rev-vdW-DF2//r2SCAN+rVV10 run on clean Ru(0001), reaction Ru(dmbd)(CO)3 → Ru(dmbd)(CO)2* + CO* (Ru(dmbd)(CO)3 = tricarbonyl(2,3-dimethylbutadiene)ruthenium) at a full inhibitor layer of (dimethylamino)trimethylsilane (bound by SiMe3(NMe2) → SiC5H14N* + ½ H2; 1.9 per nm²), less one molecule per cell,, 1.57 nm² supercell (remark: not checked against measurements) finished: ΔE, separated reactants → adsorbed products = -3.93 eV
optB88-vdW//r2SCAN+rVV10 run on clean Mo(110), reaction BuNH2 → C4H10N* + H* (by C-H scission; BuNH2 = butylamine), 1.12 nm² supercell (remark: not checked against measurements) finished: ΔE, separated reactants → adsorbed products = -1.80 eV
RPBE//rev-vdW-DF2 run on c-[CCHCHCHCHCH]* + O* → c-[CCCHCHCHCH]* + OH* on Rh(111) (remark: not checked against measurements) finished: ΔEr (each adsorbed species calculated separately) = 0.18 eV
RPBE//rev-vdW-DF2 run on Langmuir–Hinshelwood reaction of Ta(NH2)I5* with H* yielding Ta(NH2)I4* and HI* on N-terminated epsilon-TaN(10-11) (remark: this method puts whole depositions too far uphill) finished: ΔEr (each adsorbed species calculated separately) = -0.57 eV